DFT results

Ni6PtFe (Fm-3m), -4.5% [111] uniaxial strain by PBEsol -> a-axis lattice constant 7.057 Å, calculated density 11.42 g/cm^3, ⟨dNN⟩ 2.447 Å, smallest first-neighbour distance of nickel 2.447 Å, maximum first-shell bond length around nickel 2.543 Å, mean ε_trans 1.295 %